{"compound": "polar orthorhombic Hf0.5Zr0.5O2 (space group 29) with a cation-site Ce fraction of 6.25%", "system": "(111) epitaxial film, biaxial strain of 0%, alloy modelled by one Hf15Zr15Ce2O64 SQS, spatially uniform switching where the spacer layers turn polar and the polar layers turn into spacers", "method": "LDA", "remark": "not checked against measurements", "ferroelectric switching energy barrier [meV per formula unit]": 42.7, "reaction energy of polarization switching, E_final − E_initial, without dopant rearrangement [meV per formula unit]": -0.3, "½ΔP on switching, c-axis component [μC/cm2]": 53.4}
{"compound": "gaseous W(OH)2", "system": "name: dihydroxotungsten", "method": "ωB97M-V//ωB97X-D3(BJ)", "remark": "the singlet is spin-contaminated, so the true gap is probably about twice this; a ground state's spin is unsure", "ΔE_elec(singlet − triplet) [eV]": 0.35}